First-principles data

When Cd6S2Se3Te (P31m) is calculated with HSE06@PBE, the calculated bandgap is 1.65 eV.